Computed values

LDA predicts that P21/c Hf₀.₅Zr₀.₅O₂ with 3.12% of the cations replaced by Ba, charge-balanced by O vacancies at 1.56% site concentration (clamped to the polar phase's (001) plane at 0% biaxial strain, in its own lowest orientation, one quasi-random Zr16Hf15BaO63 cell) (remark: not checked against measurements) has a film energy relative to the polar orthorhombic phase (Pca2_1) film of -23.5 meV per formula unit.
r2SCAN gives the antipolar Pbca phase of HfO₂ with Y substituted on 6.25% of the cation sites and 1.56% of the O sites vacant for charge compensation (clamped to the polar phase's (001) plane at -2% biaxial strain, in its own lowest orientation, one quasi-random Hf30Y2O63 cell) (remark: not checked against measurements) a film energy relative to the polar orthorhombic phase (Pca2_1) film of -38.6 meV per formula unit.
r2SCAN+rVV10 predicts that the antipolar Pbca phase of ZrO₂ with Er substituted on 6.25% of the cation sites and 1.56% of the O sites vacant for charge compensation (clamped to the polar phase's (001) plane at 0% biaxial strain, in its own lowest orientation, one quasi-random Zr30Er2O63 cell) (remark: not checked against measurements) has a film energy relative to the polar orthorhombic phase (Pca2_1) film of -7.7 meV per formula unit.
LDA gives P42/nmc tetragonal HfO₂, La on 6.25% of cation sites, compensating O vacancies on 1.56% of O sites (clamped to the polar phase's (001) plane at -1% biaxial strain, in its own lowest orientation, one quasi-random Hf30La2O63 cell) (remark: the same calculation in r2SCAN+rVV10 missed its lab check; the tetragonal cell is distorted, and is tetragonal only on average) a film energy relative to the polar orthorhombic phase (Pca2_1) film of 25.2 meV per formula unit.